Computed values

A Si atom (in C3H7O2Si; bonded to O and 2 C, and to O of the surface) of the adsorbed product of the step O-SiMe2(NMe2)* + HCOOH → O-SiMe2(O2CH)* + HNMe2 (earlier: SiMe2(NMe2)2 binds at O-H and loses NMe2 as HNMe2) on α-cristobalite SiO2(101) with 4.9 single silanols per nm² (coverage 0.61 per nm²) was studied in r2SCAN+rVV10 (remark: the product may have lower forms), where its bond length d(Si-O) equals 1.73 Å, its bond length d(Si-C) equals 1.84 Å, its interatomic distance of the Si-O bond (adsorbate to substrate) equals 1.62 Å and its height h above the top non-H atom of the adsorbate-free slab equals 1.6 Å.